Compound  Space group  Case  Theory  Remark  Result
chalcopyrite CdSiAs2  -  n-type carriers  HSE06 + SOC  -  maximum S²σ/τ at 300 K 11 ×10¹⁰ W/(m K² s); maximum S²σ/τ at 600 K 43 ×10¹⁰ W/(m K² s); maximum S²σ/τ at 900 K 84 ×10¹⁰ W/(m K² s)
BaCaZnTe3  Cmcm, no. 63  n-type carriers  HSE06 + SOC  -  maximum S²σ/τ at 300 K 3.9 ×10¹⁰ W/(m K² s); maximum S²σ/τ at 600 K 12 ×10¹⁰ W/(m K² s); maximum S²σ/τ at 900 K 22 ×10¹⁰ W/(m K² s)
SrYAuTe3  P21/m, no. 11  valence-band holes  r2SCAN + SOC  The undoped crystal's own electrons and holes change the coefficient by 10 μV/K or more up to 10¹⁸ per cm³ at 600 K and up to 10¹⁹ at 900 K, and the second set's often at heavier doping and lower temperature too. Those values hang on the gap, and on giving electrons and holes the same relaxation time. r2SCAN usually makes a gap too narrow. HSE06 gives these bands a gap of 0.79 eV  maximum S²σ/τ at 300 K 3.9 ×10¹⁰ W/(m K² s); maximum S²σ/τ at 600 K 10 ×10¹⁰ W/(m K² s); maximum S²σ/τ at 900 K 15 ×10¹⁰ W/(m K² s)
beta′-Mg9Si5  -  valence-band holes  HSE06 + SOC  -  maximum power factor divided by relaxation time at 300 K with a Seebeck coefficient magnitude of at least 100 μV/K 4.8 ×10¹⁰ W/(m K² s); maximum power factor divided by relaxation time at 600 K with a Seebeck coefficient magnitude of at least 100 μV/K 44 ×10¹⁰ W/(m K² s)
LiTaO3  Cmcm, no. 63  n-type carriers  HSE06 + SOC  -  maximum power factor divided by relaxation time at 300 K with a Seebeck coefficient magnitude of at least 100 μV/K 7.4 ×10¹⁰ W/(m K² s)
SrGa2S4  Cccm, no. 66  n-type carriers  r2SCAN + SOC  -  maximum S²σ/τ at 300 K 5.7 ×10¹⁰ W/(m K² s); maximum S²σ/τ at 600 K 16 ×10¹⁰ W/(m K² s); maximum S²σ/τ at 900 K 26 ×10¹⁰ W/(m K² s)
Cu3Au-type TaIr3  -  n-type carriers  r2SCAN + SOC  The undoped crystal's own electrons and holes change the coefficient by 10 μV/K or more up to 10²¹ per cm³ at 300 K, up to 10²¹ at 600 K and up to 10²¹ at 900 K, and the second set's often at heavier doping and lower temperature too. Those values hang on the overlap, and on giving electrons and holes the same relaxation time  maximum S²σ/τ at 300 K 0.061 ×10¹⁰ W/(m K² s); maximum S²σ/τ at 600 K 0.12 ×10¹⁰ W/(m K² s); maximum S²σ/τ at 900 K 0.16 ×10¹⁰ W/(m K² s)
In2BP3O12  P63/m, no. 176  valence-band holes  r2SCAN + SOC  The holes are so heavy that they may hop rather than move in bands, which the calculation assumes  maximum S²σ/τ at 300 K 6.3 ×10¹⁰ W/(m K² s); maximum S²σ/τ at 600 K 6.8 ×10¹⁰ W/(m K² s); maximum S²σ/τ at 900 K 6.7 ×10¹⁰ W/(m K² s)